trigonal Sr3CdSb2O9 [No. 164], on the lattice of Sr3ZnSb2O9; HSE06 hybrid DFT; calculated smallest direct gap: 2.991 eV